Simulation summary

Q: What does HSE06@PBE give for calcite-type zinc carbonate?
A: The calculated band gap is 5.84 eV.

Q: What does optB86b-vdW give for cubic Ag1 Co4 Ta1 (space group F-43m, no. 216)?
A: The calculated band gap is 0.00 eV.

Task: estimate the AK13 result for MgZnSSe (space group P63mc).
Answer: calculated band gap 3.45 eV

Task: estimate the DFT-HSE06 result for trigonal Be1 Cd1 S4 Zn2 (space group P3m1, no. 156) (in the MgBeZn2S4 lattice).
Answer: calculated band gap 3.09 eV

Q: What does revPBE0 give for orthorhombic Rb1 Te1 (space group Pbam, no. 55)?
A: The calculated band gap is 2.37 eV.

Q: What does HSE12s+SOC give for orthorhombic C2 Ta1 Zr1 (space group Pmmn, no. 59) (in the TaNbC2 lattice)?
A: The calculated band gap is 0.00 eV.

Q: What does rSCAN give for CuGaGe (space group F-43m)?
A: The calculated band gap is 0.00 eV.

Q: What does DFT-HSE06 give for rhombohedral Al7 As2 P2 Sb3 (space group R3m, no. 160)?
A: The calculated band gap is 1.10 eV.

Q: What does BEEF-vdW give for cubic In1 O1 Sr3 (space group Pm-3m, no. 221) ((001) in-plane biaxial strain of +2%)?
A: The calculated band gap is 0.00 eV.

Task: estimate the r²SCAN+SOC result for tetragonal Bi1 S4 Sb3 Sc4 (space group I4mm, no. 107).
Answer: calculated band gap 0.00 eV

Q: What does TASK give for scheelite SrWO4 (space group I41/a) (+1.6% uniaxial strain along [110], other dimensions held)?
A: The calculated band gap is 5.50 eV.

Task: estimate the HISS+SOC result for orthorhombic La2 Sn1 Zn2 (space group Immm, no. 71).
Answer: calculated band gap 0.00 eV